Calculated properties

compound  space group  system  experimental value  method  remark  result
PbSi4C  #44  -  -  optB88-vdW  -  density of states within about 0.2 eV of the Fermi level 0.274 states/eV per atom
intermetallic AuPd4  #139  -  -  optB88-vdW  -  density of states within about 0.2 eV of the Fermi level 1.325 states/eV per atom
Ca3La2  R-3m  at 8 GPa  -  PBEsol  -  density of states within about 0.2 eV of the Fermi level 1.341 states/eV per atom
intermetallic TaNbCuNi  #99  -  -  OFR2  -  density of states within about 0.2 eV of the Fermi level 0.613 states/eV per atom; mean Fermi velocity 3.112 10⁵ m/s
Sn2O (tin oxide)  #164  -  -  LDA (VWN)  -  density of states within about 0.2 eV of the Fermi level 0.440 states/eV per atom; mean Fermi velocity 8.958 10⁵ m/s
intermetallic InSn  #221  -  -  PBEsol  -  density of states within about 0.2 eV of the Fermi level 0.535 states/eV per atom; mean Fermi velocity 13.01 10⁵ m/s; Drude plasma energy (mean over directions) 10.51 eV; resistivity times mean free path, ρλ (mean over directions) 6.609 10⁻¹⁶ Ω m²
Cr3Si-type RhNb3  -  ε_[110] = +1%, uniaxial  -  HSE06  -  density of states within about 0.2 eV of the Fermi level 0.389 states/eV per atom; energy relative to the unstrained cell 1.212 meV/atom; uniaxial stress, positive in tension 2.344 GPa
VPdNi2Ge2 (vanadium palladium nickel germanide)  #99  at a pressure of 5 GPa  -  MS-PBEl  -  density of states within about 0.2 eV of the Fermi level 0.762 states/eV per atom
MgYAu2Cd2  P-3m1  -  -  PBEsol  -  density of states within about 0.2 eV of the Fermi level 0.487 states/eV per atom
intermetallic Ca2Pd2Sn  #71  -  -  HSE06  -  density of states within about 0.2 eV of the Fermi level 0.376 states/eV per atom
TiSnSe4 (titanium tin selenide)  #12  (100) in-plane biaxial strain of -1.2%  -  OFR2  -  density of states within about 0.2 eV of the Fermi level 0.348 states/eV per atom
BaCaAu2Ag2  P-3m1  at 4 GPa  -  HSE06  -  density of states within about 0.2 eV of the Fermi level 0.273 states/eV per atom
PdIn  Pnma  -  -  r2SCAN  -  density of states within about 0.2 eV of the Fermi level 0.393 states/eV per atom
TaAgGe2  P4/nmm  -  -  LDA (VWN)  -  density of states within about 0.2 eV of the Fermi level 0.341 states/eV per atom
intermetallic Ag3CuAl4  #123  lattice parameters set to Ru3CuAl4 values  -  MS-B86bl  -  density of states within about 0.2 eV of the Fermi level 0.286 states/eV per atom
Ba4MgAl  P4/mmm  on the lattice of Ba4MgIn  -  r2SCAN  -  density of states within about 0.2 eV of the Fermi level 0.807 states/eV per atom
intermetallic Hf2IrNi3  #166  -  -  SOGGA11  -  density of states within about 0.2 eV of the Fermi level 0.833 states/eV per atom
Zn2PS4  #121  -  -  HSE06  -  density of states within about 0.2 eV of the Fermi level 0.415 states/eV per atom
manganese diselenide  #164  lattice parameters set to MnS2 values  unstrained MnSe2 (cubic, Pa-3): ordered moment 5 μB (for Mn, 4.2 K)  HSE06  -  density of states within about 0.2 eV of the Fermi level 0.253 states/eV per atom; spin polarisation near the Fermi level 82.55 %; largest spin moment on one atom 3.582 μB
CuAu2SbSe4  #121  -  -  r2SCAN+SOC  -  density of states within about 0.2 eV of the Fermi level 0.437 states/eV per atom
CaRhCu4  F-43m  -  -  MS2  -  density of states within about 0.2 eV of the Fermi level 0.400 states/eV per atom
Mo2CuAl  I4/mmm  -  -  r2SCAN  -  density of states within about 0.2 eV of the Fermi level 0.494 states/eV per atom; mean Fermi velocity 5.703 10⁵ m/s; Drude plasma energy (mean over directions) 5.999 eV; Drude plasma energy (in the basal plane) 6.635 eV; Drude plasma energy (along c) 4.463 eV; resistivity times mean free path, ρλ (mean over directions) 9.003 10⁻¹⁶ Ω m²
Al4N3P  #156  at a pressure of 12 GPa  -  OFR2  -  density of states within about 0.2 eV of the Fermi level 0.062 states/eV per atom
intermetallic Mo2Ru3Ni  #187  shear strain of +4.5% between the [11-20] and [1-100] directions  -  HSE06  -  density of states within about 0.2 eV of the Fermi level 0.625 states/eV per atom; spin polarisation near the Fermi level -2.97 %; largest spin moment on one atom 0.979 μB
MgRuZn  Imma  -  -  PBEsol  -  density of states within about 0.2 eV of the Fermi level 0.489 states/eV per atom; shear modulus (Hill average) 59.13 GPa; Young's modulus (Hill average) 154.1 GPa; Drude plasma energy (mean over directions) 5.183 eV; resistivity times mean free path, ρλ (mean over directions) 11.10 10⁻¹⁶ Ω m²; Poisson's ratio (Hill average) 0.303
LaCuMnGe2  I-4m2  -  -  PBEsol  -  density of states within about 0.2 eV of the Fermi level 0.525 states/eV per atom; spin polarisation near the Fermi level -26.19 %; largest spin moment on one atom 3.036 μB
BaPt2Cd2  I4/mmm  at 3 GPa  -  r2SCAN  -  density of states within about 0.2 eV of the Fermi level 0.373 states/eV per atom
Pt3SeS3Te2  #156  (0001) in-plane biaxial strain of +2.4%  -  LDA  -  density of states within about 0.2 eV of the Fermi level 0.411 states/eV per atom
Zr3S3SeTe2  Cm  +3% biaxial strain in the (001) plane  -  rVV10  -  density of states within about 0.2 eV of the Fermi level 0.492 states/eV per atom; energy relative to the unstrained cell 18.44 meV/atom; mean in-plane stress, positive in tension 3.477 GPa
Sc2MnAuC  P4/mmm  at 4 GPa  -  HSE06  not the ground state  density of states within about 0.2 eV of the Fermi level 0.293 states/eV per atom; spin polarisation near the Fermi level 23.06 %; largest spin moment on one atom 3.597 μB
Mn3Ga2Al  Cmmm  +4.5% shear strain between [010] and [001]  -  LDA  -  density of states within about 0.2 eV of the Fermi level 0.554 states/eV per atom; spin polarisation near the Fermi level -29.79 %; largest spin moment on one atom 2.382 μB
hexagonal SnTi3  -  -  -  TM  -  density of states within about 0.2 eV of the Fermi level 1.082 states/eV per atom